Computed values

Crystal	System	Theory	Remark	BE(In 3d5/2) relative to E_vac of the surface prior to adsorption (single-line experimental calibration) [eV]
(111)-oriented bixbyite In2O3 with a bare surface	surface In atom (bonded to 5 O, and to F of the adsorbate; 1.0 Å below the adsorbate-free surface's top heavy atom; one of 2 alike) beside intact adsorbed MoF6, coverage 0.56 × 10¹⁴ cm⁻²	HSE06 ΔSCF on r²SCAN+rVV10 geometries	its lab check passed, but had no case like this; partly dissociated, with a bond stretched by over 18%; its calibration, in a metal, may not carry over; at best metastable, as a reacted form is lower; a bond of the surface opens	449.54